formula; space group; case; method; remark; result
ordered PtSe₁.₅Te₀.₅; P3m1, trigonal; (0001) plane strained biaxially by -1.6%; vdW-DF-C09; -; "density of states within about 0.2 eV of the Fermi level 0.563 states/eV per atom; energy relative to the unstrained cell 4.689 meV/atom; mean in-plane stress, positive in tension -2.141 GPa"
FeSe; -; sheet, -1% uniaxial strain along a shortest lattice vector; DFT-LDA; "doubtful; without LO-TO splitting"; highest zone-center phonon frequency 359 cm-1
lead iodide (PbI₂); -; two-dimensional crystal; DFT-LDA; -; ionization energy 6.38 eV
In₃NPAs; P3m1, trigonal; uniaxial strain ∥ [0001]: +0.75%; PBE+D3(BJ); -; volume 23.4 Å³/atom
ordered Sn₀.₅Si₀.₁₂₅Ge₀.₃₇₅; P3m1, trigonal; (0001) plane strained biaxially by +1.5%; PET-MAD-S 1.6 (machine-learned potential); -; "energy relative to the unstrained cell 4.154 meV/atom; mean in-plane stress, positive in tension 1.531 GPa"
Cs2HgCl4; P21; -1.6% biaxial strain in the (010) plane; GGA-PBEsol; doubtful; hole mass (harmonic mean over directions) 1.469 m_e
ZrVP2Cl2; -; sheet; DFT-LDA; -; "mean distance to the nearest neighbour 2.401 Å; height between the outermost atoms 3.115 Å; lattice constant a 3.368 Å; lattice constant b 5.909 Å; mean distance from the P site to its 3 nearest neighbours 2.397 Å"
ordered PbGe₀.₅Si₂.₅; Cm, monoclinic; uniaxial strain ∥ [010]: -1%; PET-OMAD-S (machine-learned potential); -; volume 24.5 Å³/atom
ordered Mg₀.₅Zn₀.₅H₂O₂; P2/m, monoclinic; -; MACE-MPA-0+D3(BJ) (machine-learned potential); -; formation energy -1.63 eV/atom
potassium titanium manganese oxide K₆TiMnO₇; Pc, monoclinic; -; PBE+U; -; formation energy -2.17 eV/atom
AlBN₂; P3m1, trigonal; under 10 GPa pressure; GGA-PBE; -; "lattice constant a 2.820 Å; lattice constant c 9.297 Å; density 3.413 g/cm³; mean distance to the nearest neighbour 1.648 Å; shortest distance from B to its first shell of neighbours 1.511 Å; longest distance from B to its first shell of neighbours 1.708 Å"
Pb2ZrTiO6; P4/mmm; -; BLYP; doubtful; mean electron effective mass 0.86 m_e